## Ta self-diffusion along the Σ3 (112)[1-10] symmetric tilt grain boundary in bcc Ta
r²SCAN results
remark: this method missed its lab check
tantalum vacancy formation energy: 2.75 eV
Ta self-interstitial formation energy: 3.83 eV

## hydrogen-terminated silicon (110) with one Si-H bond per top-layer atom, etch step (*Si)SiH3 → *SiH + SiH2(g) (SiH2 leaving; once the site has reacted with 2 H2), in-plane cell area of 1.25 nm²
r2SCAN+rVV10 results
remark: this method missed its lab check on desorption; may include the relief of strain in an etched pit
energy change on reaction to the separated products: 2.13 eV

## gaseous LaEtCl2, name: dichloro(ethyl)lanthanum
binary-encounter-Bethe (BEB) theory on G0W0 levels//ωB97X-D3(BJ) results
remark: not checked against measurements
electron collisional ionisation rate coefficient in a Maxwellian plasma with kT_e = 2 eV: 7e-16 m³/s
electron collisional ionisation rate coefficient in a Maxwellian plasma with kT_e = 3 eV: 5.3e-15 m³/s
electron collisional ionisation rate coefficient in a Maxwellian plasma with kT_e = 5 eV: 3.1e-14 m³/s
electron collisional ionisation rate coefficient in a Maxwellian plasma with kT_e = 10 eV: 1.5e-13 m³/s

## hydroxylated α-cristobalite SiO<sub>2</sub>(101) (single silanols, 4.9 OH/nm²), band of the O-H stretch of weakly hydrogen-bonded OH bonded to Si (the higher in wavenumber of 2 such; one mode per cell) at the reacting site after the step Hf-O-H* + AlMe3 → Hf-O-AlMe2* + CH4 (earlier: HfCl4 binds at O-H and loses Cl as HCl, then H2O replaces the grafted group's Cl with OH, releasing HCl (three times)), simulation cell of 1.6 nm²
rev-vdW-DF2 results
remark: not checked against measurements; the product may have lower forms
infrared intensity per cell for polarization perpendicular to the surface: 14 km/mol

## non-crystalline Ga-Zn oxide of metal composition Ga:Zn = 5:1, O atom (bonded to 1 Ga and 2 Zn; 3.78 Å from the defect) at interstitial H (charge -1; as a hydroxyl; nearest metals Ga at 2.5 Å, Ga at 2.5 Å, Ga at 2.5 Å, Zn at 2.6 Å and Ga at 3.2 Å)
r²SCAN results
remark: such values missed their lab check; a learned potential made the glass; metals trap two of the electrons
¹⁷O NMR quadrupolar coupling parameter C_Q: 5.26 MHz
EFG tensor asymmetry: 0.45

## crystalline BP (F-43m) containing 6.25 Mg_B impurities per hundred B sites (2.7×10²¹ cm⁻³), regularly spaced neutral dopants, constrained to the pristine r2SCAN cell, no SO coupling
TASK on r2SCAN geometries results
remark: not checked against measurements; the band is ill-defined at some k-points; the Fermi level is uncertain
valence band maximum relative to the Fermi level: 0.492 eV
depth of the Fermi level below the CBM: 1.648 eV

## wurtzite ZnO with Cd on 8.33% of the cation sites, (0001) film at -1% biaxial strain, one quasi-random Zn44Cd4O48 cell, lowest unconstrained path found for polarization reversal in 48 formula units
r2SCAN+rVV10 results
volume per cation site at the transition state: 24.35 Å³
lattice parameter ratio c/a of the transition-state structure: 1.678
calculated bandgap energy (at the transition state): 1.0 eV

## β-trisilicon tetranitride, titanium–boron complex (Ti<sub>Si</sub>–B<sub>Si</sub>), charge 0, spin 1/2, about Cs symmetry, nucleus: B with 4 N at 1.57 to 1.63 Å, part of the defect, 1.63 Å from the atom with the most spin
r2SCAN on HSE06 geometries results
boron-11 quadrupole coupling constant (QCC): -0.55 MHz
Voronoi spin population of the atom: -0.013 electrons

## 2H-tungsten(IV) selenide, oxygen–chlorine complex (O<sub>Se</sub>–Cl<sub>Se</sub>), 2H polytype, at the measured lattice, charge 0, Cs symmetry, local vibrational mode: the 4th highest of 4, in a phonon gap
r²SCAN results
fraction of the mode's kinetic energy localized on the defect's Cl atom: 0.37
higher of the kinetic energy distribution (KED) fractions for the 2 tungsten atoms 2.06 Å from the defect's oxygen: 0.13
mode KE fraction on one W at 2.06 Å from defect O (lower of 2 values): 0.12
fractional contribution to the mode kinetic energy from a W neighbour 2.03 Å away from the O of the defect: 0.08
polar angle θ of the displacement relative to c (defect Cl): 68 deg

## reaction Rh(MeCp)* → Rh(cyclo[C(CH2)CHCHCHCH])* + H* on Rh(100)
harmonic transition-state theory on optB88-vdW//rev-vdW-DF2 results
remark: the same calculation in rev-vdW-DF2 missed its lab check on barriers; an adsorbate's ring lies on the surface, and has nearly left its metal; the barrier may be too low, as DFT didn't follow the whole path
log10 k<sub>b</sub> (s⁻¹ per site, unit coverages) at 300 °C: 4.7

## bixbyite indium sesquioxide, titanium–nitrogen complex (Ti<sub>In</sub>–N<sub>O</sub>), charge +3, spin 1/2, on the In site with 6 O at a mean 2.19 Å, about C1 symmetry, nucleus: In with 5 O at 2.12 to 2.17 Å and 1 N at 2.52 Å, 2.52 Å from the atom with the most spin
PBEsol on HSE06 geometries results
quadrupolar coupling constant C<sub>Q</sub> of ¹¹⁵In: 175 MHz
Voronoi spin population of the atom: 0.012 electrons

## a-InGaZnO (In:Ga:Zn = 2:1:3), O atom (bonded to 1 In, 1 Ga and 2 Zn; 3.38 Å from the defect) at interstitial H (charge +1; as a hydroxyl; nearest metals In at 2.4 Å, Zn at 2.4 Å, Zn at 2.5 Å, Zn at 2.6 Å and Zn at 2.7 Å)
r²SCAN results
remark: not checked against measurements; a learned potential made the glass; without the cell's charged background, about 0.2 eV higher per unit of positive charge; with the core hole its sign may differ
initial-state ΔBE(O 1s) vs. the O mean in the defect-free film: 0.89 eV
change in the atom's initial-state O 1s binding energy on introducing the defect: 0.17 eV

## GaP (F-43m) with C on 6.25% of the Ga sites (1.5×10²¹ cm⁻³), periodic array of neutral dopants, at the undoped r2SCAN lattice, no spin-orbit coupling
r²SCAN results
remark: not checked against measurements; one dopant per cell can't show mixed charge states
number of free carriers each dopant contributes to the host bands: 0.00

## Mo(110) (clean surface), O atom (bonded to C) of intact adsorbed Co(CO)3(NO), areal coverage of 0.89 per square nanometer
r2SCAN on r2SCAN+rVV10 geometries results
remark: a charge-transfer final state, so the main line may lie higher
Bader charge of O with the core hole (hole charge included): -0.72 e
change in adsorbate Bader electron population from the ground state to the core-hole state (overestimates electron transfer): 0.86

## non-crystalline In-Zn oxide of metal composition In:Zn = 2:1, O atom (bonded to 3 In and 1 Zn; 3.72 Å from the defect) at an O vacancy (charge +2; the missing O was bonded to 3 In and 1 Zn; nearest metals Zn at 2.1 Å, In at 2.4 Å, In at 2.5 Å, In at 3.0 Å and Zn at 3.7 Å)
HSE06 on r2SCAN geometries results
remark: such values missed their lab check; a learned potential made the glass; includes a lasting rearrangement of the glass
¹⁷O NMR quadrupolar coupling parameter C_Q: 4.78 MHz

## a 3-atom In cluster on Pt(111), unreacted with the surface
r2SCAN+rVV10 results
remark: this method missed its lab check; the program warned about an electronic state
heaped or upright minus flat-lying energy difference: 1.75 eV